First-principles data

N<sub>i</sub>-Ge<sub>Si</sub> in Si (charge -1, atom: Si with 1 N at 1.64 Å, 2 Si at 2.31 to 2.32 Å and 1 Ge at 2.38 Å, 1.6 Å from the defect) was studied in PBEsol ΔSCF on r²SCAN geometries (remark: such values missed their lab check; one k-point can split like atoms by about 0.3 eV; the frozen core may make Si's shifts 10 to 20% too large), where its Si 2p binding energy shift with respect to the pristine bulk equals -0.59 eV.

Within PBEsol ΔSCF on HSE06 geometries, a Si atom (bonded to 4 C at 1.88 to 1.98 Å; 0.7 Å into the 4H-SiC from the interface at the Si face (0001) of 4H-SiC) in a stack of atomistic model 4 of SiO<sub>2</sub> on the basal planes of 4H-SiC (remark: atoms' shifts narrowly missed their lab check; one small model of the interface; the frozen core made Si's shifts 12% too large in test molecules) is found to have an E<sub>B</sub> − ⟨E<sub>B</sub>⟩ for Si 2p (average taken inside the 4H-SiC) of 0.04 eV, a Si 2p core-level shift in the initial-state approximation with respect to the average line inside the 4H-SiC of 0.08 eV and a screening contribution to the Si 2p binding energy shift relative to the average in the 4H-SiC interior of -0.04 eV.

A Si atom (bonded to 1 H at 1.49 Å and 3 Si at 2.34 to 2.37 Å; 0.7 Å into the Si from the interface) in a stack of crystalline Si(110) with a nitrided SiO<sub>2</sub> overlayer was studied in HSE06 ΔSCF (remark: atoms' shifts narrowly missed their lab check; one small model of the interface; the frozen core made Si's shifts 12% too large in test molecules), where its ΔBE(Si 2p) vs. the mean in the Si interior equals -0.06 eV.